excess hydrogen atom in a-Ti42Si8N50, mean over cells, most stable site half filled in equilibrium with ideal H2 gas
functional: DFT (r2SCAN)
remark: not checked against measurements; the glass itself settled at a site, which makes this unsure; a learned potential made the glass
base-10 logarithm of the gas pressure in bar at 25 °C: -14.8
base-10 logarithm of the gas pressure in bar at 100 °C: -10.5
base-10 logarithm of the gas pressure in bar at 400 °C: -2.7

freestanding (112)-oriented tetragonal Hf0.5Zr0.5O2 (P42/nmc) thin film with a thickness of 8 cation layers, indexed on a 3.6 × 3.6 × 5.2 Å cell, Hf and Zr in alternate planes, with 3 HF taken up on each face per 37 Å² cell
functional: r2SCAN+rVV10
remark: not checked against measurements; it may have no barrier to the lower form; only metastable
interlayer separation Δz between cation planes 1 and 2 (plane 1 at the surface, two-face average): 1.714 Å
interlayer separation Δz between cation planes 2 and 3 (plane 1 at the surface, two-face average): 1.913 Å
interlayer separation Δz between cation planes 3 and 4 (plane 1 at the surface, two-face average): 1.801 Å
interlayer separation Δz between cation planes 4 and 5 (plane 1 at the surface, two-face average): 1.837 Å

hydroxylated α-cristobalite SiO2(101) with 4.9 single silanols per nm², reaction O-SiPh(OMe)2* + H2O → O-Si(OH)(OMe)2* + C6H6 (co-reactant's ligand exchange; following O-H* + SiPh(OMe)3 → O-SiPh(OMe)2* + MeOH; the grafted Si is bonded to one O of the surface), 1.63 nm² cell
functional: transition-state theory on rev-vdW-DF2//r2SCAN+rVV10
remark: r2SCAN+rVV10 missed its lab check on barriers
log10 of the reaction rate per free site in s⁻¹ from the gas at 1 Torr and 100 °C: -16.0
log10 of the reaction rate per free site in s⁻¹ from the gas at 1 Torr and 200 °C: -12.3
log10 of the reaction rate per free site in s⁻¹ from the gas at 1 Torr and 300 °C: -9.8
log10 of the reaction rate per free site in s⁻¹ from the gas at 1 Torr and 400 °C: -8.1
log10 of the rate coefficient in s⁻¹ for crossing the barrier out of the adsorbed state at 100 °C: -12.8
log10 of the rate coefficient in s⁻¹ for crossing the barrier out of the adsorbed state at 200 °C: -7.4

bare (1-102) surface of α-Al2O3, surface O atom (bonded to 4 Al; 0.9 Å below the surface's top heavy atom; one of 10 alike)
functional: r2SCAN on r2SCAN+rVV10 geometries
O Bader charge (ground state): -1.68 e
Bader charge on O in the core-hole state, including the charge of the hole: -0.97 e

amorphous In2O3, O atom (bonded to 3 In; 3.25 Å from the defect) at an O vacancy (charge +2; the missing O was bonded to 3 In; nearest metals In at 2.1 Å, In at 2.1 Å, In at 2.3 Å, In at 3.5 Å and In at 3.6 Å)
functional: DFT (r2SCAN)
remark: not checked against measurements; a learned potential made the glass; includes a lasting rearrangement of the glass; without the cell's charged background, about 0.2 eV higher per unit of positive charge; with the core hole its sign may differ
ΔEB(O 1s, initial state) with respect to the pristine-film O average: -0.63 eV
initial-state O 1s core-level shift (CLS) from the same atom's binding energy in the pristine structure: -0.03 eV

wurtzite-type AlN containing Si at 12.5% of cation sites and charge-balancing cation vacancies at 4.17% of cation sites, stress-free, one quasi-random Al40Si6N48 cell, single domain
functional: DFT (PBEsol)
remark: not checked against measurements
stiffness matrix element C11: 359 GPa
stiffness matrix element C12: 127 GPa
stiffness matrix element C13: 100 GPa
stiffness matrix element C33: 331 GPa
stiffness matrix element C44: 106 GPa

otherwise H-passivated Si(001)-(2×1) surface, band of the umbrella of GeH3 bonded to Ge (one mode per cell) at the reacting site after the step GeH4(g) → GeH3* + H* (at the two atoms of one dimer (bare Ge and bare Ge)), 2.4 nm² cell
functional: DFT (PBEsol)
remark: not checked against measurements; the product may have lower forms
infrared intensity I⊥ (per cell, field perpendicular to the surface plane): 93 km/mol

supported Cu6 cluster on the bare (10-10) facet of ZnO in the wurtzite (B4) structure, unreacted with the surface
functional: HSE06+D3(BJ)//r2SCAN+rVV10
remark: the same calculation in r2SCAN+rVV10 missed its lab check
energy of the heaped or upright form less the flat-lying form: 0.02 eV

amorphous In-Ga-Zn oxide (In:Ga:Zn = 4:2:3), In atom (bonded to 5 O; to 6 O without the defect; 2.79 Å from the defect) at interstitial H (charge +1; as a hydroxyl; nearest metals Ga at 2.4 Å, In at 2.7 Å, Ga at 2.8 Å, In at 2.8 Å and In at 2.8 Å)
functional: LAK on r2SCAN geometries
remark: such values missed their lab check, which had only other elements; a learned potential made the glass
¹¹⁵In quadrupole coupling C_Q (eQV_zz/h): -305 MHz

bulk Si (Fd-3m) containing Al_Si defects at a site fraction of 0.463% (2.3×10²⁰ cm⁻³), periodic array of neutral dopants, at the undoped r2SCAN lattice, no spin-orbit coupling
functional: TASK on r2SCAN geometries
remark: the same calculation in HSE06 missed its lab check
free-hole optical mass m_opt: 0.315 m0
bare plasma frequency ωp: 1.00 eV

YNi2Al3 in P6/mmm, #191, r2SCAN structure
functional: r2SCAN+SOC + Boltzmann transport with a constant relaxation time
remark: the same calculation in r2SCAN missed its lab check on Hall coefficients for a constant mean free path; the mean Hall coefficient's sign depends on the scattering that is assumed
ordinary RH (B ∥ a, B → 0, 295 K): 3.38 ×10⁻¹⁰ m³/C
low-field ordinary Hall coefficient RH at 295 K for B ∥ c: -1.32 ×10⁻¹⁰ m³/C
ordinary Hall coefficient R0 in the weak-field limit at 295 K, averaged over directions (negative for electron-like carriers): 1.81 ×10⁻¹⁰ m³/C

an O vacancy near the interface of Si2N2O on Si(001), 2.8 Å into the amorphous Si2N2O from interface 2, at a site bonded to 2 Si
functional: hybrid DFT (HSE06)
remark: one site in one model; this method missed its lab check
defect effective U parameter centered on charge state +1: -0.76 eV